Formula & Symmetry & experimental value & Method & Remark & Energy of formation [eV per atom] \\
\hline
hexagonal NbSi2 & - & formation enthalpy -138.2 kJ/mol & r2SCAN & - & -0.54 \\
Li2 S4 Sn1 Zn1 & P-42c, tetragonal & - & r2SCAN & - & -1.07 \\
F3 Ge3 O4 Sb1 & P1, triclinic & - & r2SCAN & doubtful: it includes the strain energy of another functional's geometry & -1.61 \\
Ca2TaZrO6 & R3 & - & r2SCAN & - & -3.34 \\
Pd8 Ta1 Zr1 & Cmmm, orthorhombic & - & WC & doubtful: it includes the strain energy of another functional's geometry & -0.25 \\
Hg2 S3 Te2 Zn3 & R3m, rhombohedral & - & PBEsol & - & -0.38 \\
Lu1 Sc1 Se4 Tl2 & P2/m, monoclinic & - & PBEsol & - & -1.27 \\
Ge1 Mo3 & P6_3/mmc, hexagonal & Ge1 Mo3 (Pm-3n): formation enthalpy -21 kJ/mol & r2SCAN & - & 0.03 \\